According to PBEsol + a Boltzmann size-effect model, Laves phase Mg₂Cu₃Si (averaged over orientations, single crystal with fully diffuse surfaces) (remark: not checked against measurements; its bulk resistivity comes from a calculation that missed its lab check) has a square-wire resistivity at 295 K (5 nm wide) of 41.8 μΩ cm, a square-wire resistivity at 295 K (10 nm wide) of 24.8 μΩ cm, a square-wire resistivity at 295 K (20 nm wide) of 16.2 μΩ cm and a square-wire resistivity at 295 K (50 nm wide) of 11.0 μΩ cm. According to r2SCAN + a Boltzmann size-effect model, D022 Al3Ta (I4/mmm) (averaged over orientations, single crystal with fully diffuse surfaces, D022 structure) (remark: not checked against measurements; its bulk resistivity comes from a calculation that missed its lab check) has a square-wire resistivity at 295 K (5 nm wide) of 151 μΩ cm, a square-wire resistivity at 295 K (10 nm wide) of 89.9 μΩ cm, a square-wire resistivity at 295 K (20 nm wide) of 57.9 μΩ cm and a square-wire resistivity at 295 K (50 nm wide) of 37.4 μΩ cm. At the r2SCAN + a Boltzmann size-effect model level, auricupride (Cu₃Au) ((110) top surface, current along [001], single crystal with fully diffuse surfaces) (remark: not checked against measurements; its bulk resistivity comes from a calculation that missed its lab check) shows a square-wire resistivity at 295 K (5 nm wide) of 20.2 μΩ cm, a square-wire resistivity at 295 K (10 nm wide) of 11.7 μΩ cm and a square-wire resistivity at 295 K (20 nm wide) of 7.39 μΩ cm. At the r2SCAN + a Boltzmann size-effect model level, L21 Ru₂NbAl ((111) top surface, current along [10-1], single crystal with fully diffuse surfaces) (remark: not checked against measurements; its bulk resistivity comes from a calculation that missed its lab check; it has a gap in HSE06, so may be no metal) shows a square-wire resistivity at 295 K (5 nm wide) of 529 μΩ cm, a square-wire resistivity at 295 K (10 nm wide) of 292 μΩ cm and a square-wire resistivity at 295 K (20 nm wide) of 171 μΩ cm. At the r2SCAN+SOC + a Boltzmann size-effect model level, AlB2-type TaB2 (P6/mmm) (averaged over orientations, single crystal with fully diffuse surfaces) (remark: not checked against measurements; its bulk resistivity comes from a calculation that missed its lab check; the phonons aren't converged) shows a square-wire resistivity at 295 K (5 nm wide) of 24.8 μΩ cm, a square-wire resistivity at 295 K (10 nm wide) of 18.6 μΩ cm, a square-wire resistivity at 295 K (20 nm wide) of 15.6 μΩ cm and a square-wire resistivity at 295 K (50 nm wide) of 13.8 μΩ cm. According to r2SCAN + a Boltzmann size-effect model, L11 PtCu ((11-20) top surface, current along [1-10-1], single crystal with fully diffuse surfaces) (remark: not checked against measurements; its bulk resistivity comes from a calculation that missed its lab check) has a square-wire resistivity at 295 K (5 nm wide) of 35.6 μΩ cm, a square-wire resistivity at 295 K (10 nm wide) of 20.0 μΩ cm and a square-wire resistivity at 295 K (20 nm wide) of 12.1 μΩ cm. At the r2SCAN + a Boltzmann size-effect model level, hcp Ca (P63/mmc) ((10-11) top surface, current along [-12-10], single crystal with fully diffuse surfaces) (remark: not checked against measurements) shows a square-wire resistivity at 295 K (5 nm wide) of 44.8 μΩ cm, a square-wire resistivity at 295 K (10 nm wide) of 27.0 μΩ cm and a square-wire resistivity at 295 K (20 nm wide) of 17.9 μΩ cm. According to PBEsol + a Boltzmann size-effect model, Ca1 Ni2 Si1 (P6₃/mmc, #194) (averaged over orientations, single crystal with fully diffuse surfaces) (remark: not checked against measurements; its bulk resistivity comes from a calculation that missed its lab check) has a square-wire resistivity at 295 K (5 nm wide) of 53.6 μΩ cm, a square-wire resistivity at 295 K (10 nm wide) of 35.0 μΩ cm, a square-wire resistivity at 295 K (20 nm wide) of 25.7 μΩ cm and a square-wire resistivity at 295 K (50 nm wide) of 20.4 μΩ cm. At the r2SCAN + a Boltzmann size-effect model level, CrB-type YSi (Cmcm, #63) ((111) top surface, current along [1-10], single crystal with fully diffuse surfaces) (remark: not checked against measurements; its bulk resistivity comes from a calculation that missed its lab check) shows a square-wire resistivity at 295 K (5 nm wide) of 137 μΩ cm, a square-wire resistivity at 295 K (10 nm wide) of 88.6 μΩ cm and a square-wire resistivity at 295 K (20 nm wide) of 64.5 μΩ cm. According to r2SCAN + a Boltzmann size-effect model, La1 Ni2 Si1 (R3̄m, #166) ((10-10) top surface, current along [-12-10], single crystal with fully diffuse surfaces) (remark: not checked against measurements; its bulk resistivity comes from a calculation that missed its lab check) has a square-wire resistivity at 295 K (5 nm wide) of 28.0 μΩ cm, a square-wire resistivity at 295 K (10 nm wide) of 19.9 μΩ cm and a square-wire resistivity at 295 K (20 nm wide) of 15.8 μΩ cm. According to PBEsol + a Boltzmann size-effect model, Ga3 Ni2 (P3̄m1, #164) (averaged over orientations, single crystal with fully diffuse surfaces) (remark: not checked against measurements; its bulk resistivity comes from a calculation that missed its lab check) has a square-wire resistivity at 295 K (5 nm wide) of 34.5 μΩ cm, a square-wire resistivity at 295 K (10 nm wide) of 21.0 μΩ cm, a square-wire resistivity at 295 K (20 nm wide) of 14.0 μΩ cm and a square-wire resistivity at 295 K (50 nm wide) of 9.83 μΩ cm. At the r2SCAN + a Boltzmann size-effect model level, LiAg2Al (Fm-3m) ((110) top surface, current in that plane and perpendicular to [1-10], single crystal with fully diffuse surfaces) (remark: not checked against measurements; its bulk resistivity comes from a calculation that missed its lab check) shows a square-wire resistivity at 295 K (5 nm wide) of 20.8 μΩ cm, a square-wire resistivity at 295 K (10 nm wide) of 12.9 μΩ cm and a square-wire resistivity at 295 K (20 nm wide) of 8.78 μΩ cm.